Q: What does PBE0-D3(BJ) give for gaseous ZrCl4(NH2Me)?
A: The shortest Zr-Cl distance (centre to ligand) is 2.347 Å, the longest Zr-Cl distance (centre to ligand) is 2.358 Å, the Zr-N distance (centre to ligand) is 2.419 Å, the intrinsic atomic orbital charge on the central Zr is 1.28 e and the Bader charge on the central Zr is 2.42 e.

Task: estimate the ωB97X-D3(BJ) result for gaseous ZrCl3(NEt2)⁻ (doublet, anion of: trichloro(diethylamido)zirconium).
Answer: shortest Zr-Cl distance (center to ligand) 2.449 Å, longest Zr-Cl distance (center to ligand) 2.463 Å, Zr-N distance 2.037 Å, smallest Cl-Zr-Cl angle 101 degrees, largest Cl-Zr-Cl angle 133 degrees and smallest Cl-Zr-N angle 99 degrees

Q: What does PBE0-D3(BJ) give for gaseous ZrCl4(OMe2)?
A: The shortest Zr-Cl distance (centre to ligand) is 2.334 Å, the longest Zr-Cl distance (centre to ligand) is 2.360 Å, the Zr-O distance (centre to ligand) is 2.377 Å, the intrinsic atomic orbital charge on the central Zr is 1.29 e and the Bader charge on the central Zr is 2.43 e.

Task: estimate the ωB97X-D3(BJ) result for gaseous ZrCl4(OMe2)⁻ (doublet, anion of: tetrachloro(dimethyl ether)zirconium).
Answer: shortest Zr-Cl distance (center to ligand) 2.452 Å, longest Zr-Cl distance (center to ligand) 2.457 Å, Zr-O distance 2.407 Å, smallest Cl-Zr-Cl angle 94 degrees, largest Cl-Zr-Cl angle 124 degrees and smallest Cl-Zr-O angle 79 degrees

Q: What does ωB97X-D3(BJ) give for gaseous ZrCl4(NHMe2)⁺ (doublet, in loosely held pieces, cation of: tetrachloro(dimethylamine)zirconium)?
A: The shortest Zr-Cl distance is 2.287 Å and the Zr-N distance is 4.227 Å.

Task: estimate the ωB97X-D3(BJ) result for gaseous ZrCl4(thf)⁺ (doublet, cation of: tetrachloro(tetrahydrofuran)zirconium).
Answer: shortest Zr-Cl distance (center to ligand) 2.285 Å, longest Zr-Cl distance (center to ligand) 2.470 Å, Zr-O distance 2.121 Å, smallest Cl-Zr-Cl angle 63 degrees, largest Cl-Zr-Cl angle 122 degrees and smallest Cl-Zr-O angle 85 degrees

Task: estimate the ωB97X-D3(BJ) result for gaseous ZrCl3(StBu)⁻ (doublet, anion of: (tert-butanethiolato)trichlorozirconium).
Answer: shortest Zr-Cl distance (center to ligand) 2.429 Å, longest Zr-Cl distance (center to ligand) 2.438 Å, Zr-S distance 2.426 Å, smallest Cl-Zr-Cl angle 104 degrees, largest Cl-Zr-Cl angle 122 degrees and smallest Cl-Zr-S angle 105 degrees

Task: estimate the ωB97X-D3(BJ) result for gaseous ZrCl4(NHMe2) (name: tetrachloro(dimethylamine)zirconium).
Answer: shortest Zr-Cl distance (center to ligand) 2.342 Å, longest Zr-Cl distance (center to ligand) 2.356 Å, Zr-N distance 2.428 Å, smallest Cl-Zr-Cl angle 97 degrees, largest Cl-Zr-Cl angle 121 degrees and smallest Cl-Zr-N angle 82 degrees

Q: What does PBE0-D3(BJ) give for gaseous ZrCl3(NEt2)?
A: The shortest Zr-Cl distance (centre to ligand) is 2.343 Å, the longest Zr-Cl distance (centre to ligand) is 2.357 Å, the Zr-N distance (centre to ligand) is 1.967 Å, the intrinsic atomic orbital charge on the central Zr is 1.29 e and the Bader charge on the central Zr is 2.36 e.

Task: estimate the PBE0-D3(BJ) result for gaseous ZrCl4(PH3).
Answer: shortest Zr-Cl distance (centre to ligand) 2.337 Å, longest Zr-Cl distance (centre to ligand) 2.348 Å, Zr-P distance (centre to ligand) 2.874 Å, intrinsic atomic orbital charge on the central Zr 1.20 e and Bader charge on the central Zr 2.37 e

Q: What does PBE0-D3(BJ) give for gaseous ZrCl3(NHiPr)?
A: The shortest Zr-Cl distance (centre to ligand) is 2.338 Å, the longest Zr-Cl distance (centre to ligand) is 2.351 Å, the Zr-N distance (centre to ligand) is 1.972 Å, the intrinsic atomic orbital charge on the central Zr is 1.31 e and the Bader charge on the central Zr is 2.38 e.